Computed values

* helium–neon neutral-atom pair in isolation, lowest-lying state found, central collision (b = 0), energy in the centre-of-mass frame: scalar-relativistic Hartree-Fock (remark: the same calculation in r2SCAN missed its lab check on noble gases' repulsion below 80 eV) distance of closest approach (at 1000 eV) 0.139 Å, distance of closest approach (at 3000 eV) 0.0653 Å
* amorphous indium gallium zinc oxide (In:Ga:Zn = 1:3:6 in atomic ratio) with interstitial hydrogen, average of O sites with first-shell composition Ga2Zn2: DFT-r2SCAN (remark: a learned potential made the glass; not checked against measurements) energy relative to the average O site (charge +1) 0.38 eV
* substitutional strontium at the Hf site in the 180° polarization domain wall lying on (010) in Pca2_1 HfO2, opposite tetragonal-mode signs in the two domains, no polar-layer offset (locally Pbca), q = -2, defect at nonpolar parent coordinates (0, 0, 0), 106 Å² of DW per defect, DW motion with O crossing the cation plane: r2SCAN+rVV10 (remark: not checked against measurements) barrier for the same area of wall without the defect 1.570 eV
* N on O's site in a stack of amorphous ZrO2 between Pt(111) electrodes, 1.0 Å from the electrode's outer plane at interface 1, at a site bonded to 1 Pt + 3 Zr, 9.9×10¹³ per cm²: LAK (remark: one site in one model; the defect moves or rebonds away from this site; includes a wider rearrangement of the stack; another form of the defect shifts it differently; run without spin; only its sign was checked against measurements) shift of the electron barrier (positive if the effective work function rises) -0.13 eV
* amorphous InGaZnO4 with a low mass density of 4.75 g cm⁻³, O atom (bonded to 1 In and 2 Ga at 1.86 to 2.09 Å), defect-free, melt-quenched sample 8: r2SCAN with semicore states (remark: such values missed their lab check; a learned potential made the glass) quadrupole coupling C_Q of ¹⁷O 5.20 MHz
* amorphous indium gallium zinc oxide with an atomic ratio of In:Ga:Zn = 2:1:1, interstitial H (charge 0; with a neutral H atom or a hole on O): LAK on r2SCAN geometries (remark: not checked against measurements; a learned potential made the glass; such forms are almost never the stable ones; some sites ionize in HSE06) standard deviation of the whole ESR pattern from In, Ga and H hyperfine splittings (mean over 5 sites) 26.7 mT, standard deviation of the whole ESR pattern from In, Ga and H hyperfine splittings (lowest of 5 sites) 17.4 mT, standard deviation of the whole ESR pattern from In, Ga and H hyperfine splittings (highest of 5 sites) 54.8 mT, scatter (1σ) of the standard deviation of the whole ESR pattern from In, Ga and H hyperfine splittings (over 5 sites) 15.9 mT
* fluorine on oxygen's site in a stack of monoclinic HfO2(010) sandwiched between Pt(111) electrodes, 9.7 angstrom from the electrode's outer atomic plane at interface no. 1, inside monoclinic HfO2, bonding partners 3 Hf, 9.4×10¹³ per square centimetre: DFT-HSE06 (remark: one site in one model; run without spin) charge state at the electrode's Fermi level 1 e, number of Bader electrons that the electrode gains from the defect 0.40, length of the F atom's shortest bond, to Hf 2.16 Å, Bader charge of the F atom -0.82 e
* a 4-atom Ru cluster on bare tetragonal W2N(001), of the β-Mo2N type, unreacted with the surface: r2SCAN+rVV10 (remark: this method missed its lab check; rests on an intact structure that is metastable against reacting with the surface; the slab's magnetism may be an artefact; the surface is metastable, as it has a lower form) energy of the heaped or upright form less the flat-lying form 0.91 eV
* bare TiN(100) slab, reaction HfCpCl3 → Hf(C5H5)Cl2* + Cl* (HfCpCl3 = trichloro(cyclopentadienyl)hafnium), 1.16 nm² supercell: r2SCAN+rVV10 Bader charge of the reacting Ti atom at the transition state 1.80 e, Bader charge of the reacting Hf atom at the transition state 2.09 e, Bader charge of the reacting Cl atom at the transition state -0.74 e
* dehydrated a-SiO2 (strained, exposed Si sites, 1.4 free OH nm⁻²), intact adsorbed CF3COOH, at a coverage of 0.69/nm²: r2SCAN on r2SCAN+rVV10 geometries (remark: one small patch, and a learned potential made the glass; the surface is metastable, as it has a lower form; at best metastable, as a reacted form is lower) shift of the vacuum level by the adsorbate (relative to the adsorbate-free surface) -0.72 eV
* SiC (carborundum) (F-43m, #216), coherent twin boundary with (111) as the twin plane, rotational twin, n-type, carrier concentration 10×10^20 cm^-3: LDA on r2SCAN geometries (remark: not checked against measurements) fault energy 31.8 mJ/m²
* zinc-blende gallium monoarsenide, La_Ga, charge state 0, optimized geometry with off-center La: PBEsol (partly with r2SCAN force constants) + T-matrix and Boltzmann transport (remark: the same calculation in r2SCAN missed its lab check; from a small supercell, whose images affect the defect strongly) lattice thermal conductivity at 300 K (1e17 defects/cm³) 35.8 W/(m K), lattice thermal conductivity at 300 K (1e18 defects/cm³) 34.5 W/(m K), lattice thermal conductivity at 300 K (1e19 defects/cm³) 28.3 W/(m K), lattice thermal conductivity at 300 K (1e20 defects/cm³) 15.3 W/(m K), lattice thermal conductivity at 300 K (1e21 defects/cm³) 5.67 W/(m K)
* Ru(0001), with a full layer of H in fcc hollows, surface Ru atom (bonded to 2 H and 9 Ru; level with the adsorbate-free surface's top heavy atom) beside reacted Sn(NMe2)4 (split into C6H18N3Sn (on Ru) and C2H7N (with H from the slab, with no bond to the surface)), coverage 0.99 per nm²: r2SCAN ΔSCF on r2SCAN+rVV10 geometries (remark: its lab check passed, but had no case like this; other products may be lower) core-level Ru 3d5/2 binding energy (from the Fermi level, calibrated to one measured line) 279.70 eV, core-level Ru 3d5/2 binding-energy shift (relative to the substrate's own line) -0.30 eV, initial-state part of the Ru 3d5/2 shift (relative to the substrate's own line) -0.22 eV, final-state (screening) part of the Ru 3d5/2 shift (relative to the substrate's own line) -0.08 eV
* lithium–molybdenum neutral-atom pair in isolation, lowest electronic state found, relative to the separated-atom limit: scalar-relativistic CCSD(T) (remark: not checked against measurements; less sure, as one determinant describes the pair poorly) interaction energy (1.6 Å apart) 3.058 eV, interaction energy (1.8 Å apart) 1.155 eV, interaction energy (2 Å apart) 0.046 eV, interaction energy (2.2 Å apart) -0.581 eV, interaction energy (2.4 Å apart) -0.895 eV
* a Ge dangling bond (backed by three Ge) near the interface of GeO2 on Ge(001), 1.5 Å into the Ge from interface 2, total charge 0, reaction: Ge-H → bare Ge + H in a nearby bond: HISS (remark: one path at one site in one model; may include a change elsewhere in the stack; more than one step, with one saddle converged; not checked against measurements) forward barrier 2.04 eV
* an isolated pair of neutral Co and Sn atoms, lowest electronic state found, relative to the separate atoms: scalar-relativistic LDA (remark: not checked against measurements) interaction energy (2.2 Å apart) -3.662 eV